Simulation summary

Calculations on an N atom (in C8H26HfN4; bonded to H, 2 C and Hf; donating an H bond to O; one of 2 alike) of reacted Hf(NMe2)4 (turned into C8H26HfN4 (with H2 from the slab, on O)) on OH/H$_2$O-terminated AlN(0001) (3:1, one adsorbate on each top Al atom) (θ = 1.00 nm⁻²) with r2SCAN ΔSCF on r2SCAN+rVV10 geometries (remark: its lab check passed, but had no case like this; the slab has an unscreened polarization field; the surface is metastable, as it has a lower form; other products may be lower) yield a final-state component of the N 1s CLS (referenced to the substrate line) of 0.85 eV.